Simulation summary

Mg<sub>2</sub>SnS<sub>3</sub>O (space group Cm, no. 8), [001]–[010] shear strain: +3.6% / DD-r2SCANH / calculated band gap 1.98 eV
Mg<sub>5</sub>ZnTe<sub>6</sub> (magnesium zinc telluride) (space group P-31m, no. 162), +2% axial strain in the [0001] direction / GGA-PBEsol / volume 25.5 Å³/atom
YZrAs (space group P4/nmm) / SCAN / volume 22.3 Å³/atom
Y<sub>2</sub>C<sub>3</sub>N<sub>6</sub> (space group C2/m, no. 12), under biaxial strain of +2.4% in the (001) plane / r²SCAN / energy relative to the unstrained cell 7.540 meV/atom / mean in-plane stress, positive in tension 3.787 GPa
Mg3Zr (space group P4/mmm) / GGA-PBEsol / elastic constant C13 40.31 GPa / elastic constant C33 67.04 GPa / elastic constant C44 59.73 GPa / Poisson's ratio (Hill average) 0.244 / longitudinal speed of sound in a polycrystal 5.532 km/s / transverse speed of sound in a polycrystal 3.219 km/s
RbZnLuBr<sub>6</sub> (rubidium zinc lutetium bromide) (space group P312, no. 149) / HSE / elastic Debye temperature 118.2 K
intermetallic TaPtAl (space group Imma, no. 74) / PET-OMat-S (machine-learned potential) / volume 15.8 Å³/atom
ordered Ga<sub>0.6</sub>Al<sub>0.4</sub>As<sub>0.2</sub>Sb<sub>0.8</sub> (space group Imm2, no. 44), -1.5% axial strain in the [010] direction / HSE / longest distance from As to its first shell of neighbours 2.523 Å / mean transverse strain 0.344 %
Cu3Co4Ge2 (space group P-3m1) / r²SCAN (remark: doubtful; without LO-TO splitting) / highest zone-center phonon frequency 268 cm-1
Cu<sub>4</sub>ZnGe<sub>2</sub> (copper zinc germanide) (space group P4/mmm, no. 123) / optB88-vdW / density of states within about 0.2 eV of the Fermi level 0.254 states/eV per atom
CaRu<sub>2</sub>SiGe (space group I4mm, no. 107), keeping the CaCo<sub>2</sub>SiGe lattice / LAK / density of states within about 0.2 eV of the Fermi level 0.621 states/eV per atom
MgBeZn<sub>4</sub>Te<sub>6</sub> (magnesium beryllium zinc telluride) (space group P3m1, no. 156) / GGA-PBEsol / elastic Debye temperature 224.2 K